First-principles data

formula & symmetry & functional & result \\
\hline
CsMg2In2Cl7 & R32 & r²SCAN+rVV10 & ⟨V$_{Bader}$⟩(Cs) 39.8 Å3; ⟨V$_{Bader}$⟩(Mg) 6.0 Å3; ⟨V$_{Bader}$⟩(In) 40.7 Å3; ⟨V$_{Bader}$⟩(Cl) 37.8 Å3 \\
CuSi & Pnma & DFT (r2SCAN) & unscreened free-carrier plasma energy ħω_p 3.12 eV; lowest of the three principal unscreened plasma energies 2.17 eV; first (lowest) plasmon energy 17.74 eV; opaque-surface solar absorptance α$_{sol}$ 41 %; fraction of daylight transmitted by a 10-nm-thick film 10 %; width of the energy range where the principal components of Re ε differ in sign 0.00 eV \\
Ti11Ni4 & P42/mnm & DFT (r2SCAN) & Ti 3d PDOS at E$_{F}$ (states/eV/Ti atom) 0.91; Ni 3d PDOS at E$_{F}$ (states/eV/Ni atom) 0.34 \\
Mo$_{3}$SeCl$_{7}$ & No. 156 & r²SCAN+U+rVV10 & effective hole mass parallel to the ab plane 14 m0; c-axis hole effective mass 7.0 m0 \\